| Formula | Symmetry | Case | Functional | Result |
|---|---|---|---|---|
| ZrAuSb | Pnma | - | r2SCAN | elastic Debye temperature 212.8 K |
| IrNi₃Ge₂Si₂ | Pm | under uniaxial strain of +2.4% in the [001] direction | r2SCAN | longest distance from Ni to its first shell of neighbours 2.904 Å; mean transverse strain -0.736 % |
| Ca3Ag2Ga | P4/mmm | -1% biaxial strain in the (100) plane | PET-MAD-S 1.6 (machine-learned potential) | energy relative to the unstrained cell 1.113 meV/atom; mean in-plane stress, positive in tension -0.671 GPa |
| WCu₃ | P4/mmm | - | TPSS | theoretical band gap 0.0 eV |